compound	symmetry	theory	result
SrCrF6	R-3, #148	r2SCAN+U	other spins edge below the valence band top 1.60 eV; other spins edge above the conduction band bottom 1.53 eV
Y6P3TeSe2	C2/m	r²SCAN	states at the Fermi level per eV per atom of its element (Y 4d) 0.58; states at the Fermi level per eV per atom of its element (P 3p) 0.064; states at the Fermi level per eV per atom of its element (Te 5s) 0.003; states at the Fermi level per eV per atom of its element (Te 5p) 0.086; states at the Fermi level per eV per atom of its element (Se 4p) 0.077
AgIn3Se5	P1, #1	r2SCAN+rVV10	distance to the next valence band 0.02 eV
Ta2Rh3Ir3	Pmmm, #47	r²SCAN	states at the Fermi level 0.36 per eV per atom
Zr2CoCuSn2	P3m1, #156	r²SCAN	formation energy -0.47 eV/atom
VFe4Sn	F-43m, #216	r²SCAN	colour CIELAB (L*) 80; colour CIELAB (a*) 2; colour CIELAB (b*) 1; colour CIELAB (C*) 2
C2H12O4S	P2_1/c, #14	r2SCAN+rVV10	computed least direct gap 5.29 eV
α-TiNBr	Pmmn	r2SCAN+rVV10	bulk over shear modulus 1.39; longitudinal sound speed 4.73 km/s; transverse sound speed 2.86 km/s; mean sound speed 3.17 km/s; Debye temperature 358 K; minimum lattice thermal conductivity 0.84 W/(m K)